Computed values

Formula  Space group  Functional  Remark  Result
CsO2RbZn  I4mm  r2SCAN  doubtful  reciprocal of the direction-averaged inverse hole effective mass 2.010 m0
AgAuBi2O4  C2/m  r2SCAN  -  reciprocal of the direction-averaged inverse hole effective mass 1.533 m0; highest Γ-point phonon frequency of the simulation cell 652.1 cm⁻¹; excess enthalpy over a mechanical mixture of C2/m AuBiO2 and C2/m AgBiO2 -6.011 meV/atom
Sc2GaAl3N6  P3m1  N12  -  reciprocal of the direction-averaged inverse hole effective mass 0.672 m0
F6HgMgNa2  R3  r2SCAN  doubtful  reciprocal of the direction-averaged inverse hole effective mass 4.646 m0
CsKLi2Te2  P-3m1  r2SCAN  -  reciprocal of the direction-averaged inverse hole effective mass 0.828 m0
AgBr2Cs3  I4/mmm  r2SCAN  -  reciprocal of the direction-averaged inverse hole effective mass 0.730 m0
Al7As4PSb2  R3m  r2SCAN  -  reciprocal of the direction-averaged inverse hole effective mass 0.280 m0
H4Hf2S3Se  Cm  HSE06+D3(BJ)  doubtful  reciprocal of the direction-averaged inverse hole effective mass 0.347 m0
H6Rb2Sn  P-3m1  r2SCAN  -  reciprocal of the direction-averaged inverse hole effective mass 0.930 m0
Cs4H4SSe3  Cm  r2SCAN  -  reciprocal of the direction-averaged inverse hole effective mass 1.172 m0; highest Γ-point phonon frequency of the simulation cell 2658 cm⁻¹; excess enthalpy over a mechanical mixture of P21/m CsHS and P21/m CsHSe 1.541 meV/atom
AlCaNO  Pmc2_1  AM05  -  reciprocal of the direction-averaged inverse hole effective mass 1.198 m0
AlMgN3Si  P2_1  r2SCAN  -  reciprocal of the direction-averaged inverse hole effective mass 1.433 m0
Sr3ZnO4  Cmmm  rMGGAC  -  reciprocal of the direction-averaged inverse hole effective mass 0.971 m0
Ca6Te2S3Se  C2  LDA  -  reciprocal of the direction-averaged inverse hole effective mass 0.421 m0
K2Na2SSe  P4mm  r2SCAN  doubtful  reciprocal of the direction-averaged inverse hole effective mass 1.525 m0
KIF2  P63/mmc  PBEsol  -  reciprocal of the direction-averaged inverse hole effective mass 1.169 m0; C11 24.93 GPa; C12 10.58 GPa; C13 13.72 GPa; C33 29.94 GPa